Formula & Space group & System & Theory & Remark & Result & experiment \\
\hline
Sn4GeTe5 & R-3m & (11-20) surface, 6.6 Å film & HSE06 & doubtful: the cells may differ in a second way, such as a distortion that only some of them made, so their differences needn't come from the stated change & electron affinity (EA) 4.27 eV & - \\
Lu$_3$YbO$_4$Cl$_4$ & No. 6 & - & rev-vdW-DF2 & - & V/N 18.2 Å3/atom & - \\
La3Rh4Ga2 & C2/m & neutral Rh-on-Ga antisite, 27-atom cell & r2SCAN+SOC & - & average DOS within approximately ±0.4 eV of the Fermi level 0.608 states/eV per atom & - \\
In$_3$Ni$_7$ & No. 12 & (100)-oriented surface, 13.0 Å thick layer & BLYP & doubtful: it includes the strain energy of another functional's geometry & specific surface energy 0.71 J m-2 & - \\
Nb4Mo & - & (110) film, about 10 Å thick ({310} on the underlying cubic axes), with Ni for the outermost Nb & r2SCAN & - & average DOS within approximately ±0.2 eV of the Fermi level 0.916 states/eV per atom & - \\
Ga$_3$HgAgBa & No. 194 & - & HSE06 & - & average DOS within approximately ±0.4 eV of the Fermi level 0.311 states/eV per atom; shear modulus (VRH average) 25.94 GPa; isotropic Young's modulus in the Voigt–Reuss–Hill (VRH) scheme 66.43 GPa; ω$_{max}$(Γ) of the simulation cell 187.1 cm-1; Poisson's ratio from the Hill-averaged bulk and shear moduli 0.280; isotropic aggregate V$_P$ 3.278 km/s & - \\
BaPb2Zr3O9 & C2 & - & HSE06 & - & V/N 14.7 Å3/atom & - \\
PdSrP & No. 109 & - & r2SCAN & - & average DOS within approximately ±0.2 eV of the Fermi level 0.424 states/eV per atom & - \\
AgNb3O8 & Cm & - & GAM & - & average electronic part of the relative permittivity 5.016; direction-averaged n(0) 2.240 & - \\
Ru4AuAl5 & P4/mmm & (110) surface, 8.6 Å film & r2SCAN & - & specific surface energy 2.07 J m-2 & - \\
OsNaOCl$_4$ & No. 12 & - & r2SCAN+D3(BJ) & - & V/N 20.7 Å3/atom & - \\
Ag2Cu & P4/nmm & (101) surface, 8.2 Å film & LDA & doubtful: it includes the strain energy of another functional's geometry & specific surface energy 1.41 J m-2 & - \\
MgHgPbSiP4 & I-4 & - & WC & doubtful: it includes the strain energy of another functional's geometry & MgHgSi$_2$P$_4$–MgHgPb$_2$P$_4$ mixing energy (I$\bar{4}$ endmembers as reference) 2.424 meV atom⁻¹ & - \\
Al$_{11}$FeLa & No. 2 & neutral vacancy on the Al sublattice (V$_{\mathrm{Al}}$) (next to 8 Al and 2 Fe), 26-atom supercell & HSE06 & - & average DOS within approximately ±0.4 eV of the Fermi level 0.366 states/eV per atom & - \\
GdSI & No. 59 & nanosheet, 2 ML & rVV10 & - & average distance from each atom to its closest neighbor 2.867 angstrom; thickness between the outermost atoms 15.90 angstrom; mean interlayer distance 9.088 angstrom & - \\
Al$_2$Ga$_3$As$_5$ & No. 8 & - & PBEsol & - & computed largest eigenvalue gap in the neighborhood of the Fermi level 0.753 eV; computed energy gap between occupied and unoccupied states 0.753 eV & Al0.40Ga0.60As (alloy, F-43m): band gap = 1.92 eV (film, 296 K, band-edge photoluminescence peak energy, composition by AES) \\